DFT results

ordered Si₀.₅Sn₀.₅ (Cm, no. 8), (001) plane strained biaxially by -1% | PBE0 | calculated Eg: 1.08 eV